{"formula": "ZnPt6Sb", "sg": "Fm-3m, no. 225", "case": "neutral platinum monovacancy (V_Pt), supercell size: 32 atoms, reference: pure elements", "xc": "r²SCAN", "energy of formation [eV]": 0.56}